Calculations on the reactant complex of the gas-phase ligand exchange Ir(Me-amd)(CO)2 + Al(CH3)3 → Ir(CH3)(CO)2 + Al(Me-amd)(CH3)2 (singlet; Me-amd: N,N'-dimethylacetamidinate) with ωB97X-D3(BJ) yield an Ir–N distance (bond broken in the reaction) of 2.08 Å, an Ir-N MBO (bond broken on reaction) of 0.92, an Al–C distance (bond broken in the reaction) of 1.98 Å, an Al-C MBO (bond broken on reaction) of 1.05, a d(Ir–C) for the bond formed by the reaction of 3.64 Å and a Mayer bond order (MBO) of the Ir–C bond created during the reaction of 0.00.